Calculated properties

BEEF-vdW gives InPd2 in C2/m, monoclinic a near-Fermi-level density of states (DOS, window half-width ≈ 0.2 eV) of 0.317 states/eV per atom.
SevenNet-l3i5 (machine-learned potential) predicts that Y4CPb2 in I4/mmm (remark: without LO-TO splitting) has a highest Γ-point phonon frequency of 417 cm⁻¹.
PET-MAD-S 1.6+D3(BJ) (machine-learned potential) gives C5H5Br2N in Pca2_1, orthorhombic (external pressure of 6 GPa) a softest optical mode frequency at q = 0 (negative if unstable) of 10.11 cm⁻¹.
r²SCAN gives CuPt5Si in P4/mmm, tetragonal an atomic volume of 15.0 A^3/atom.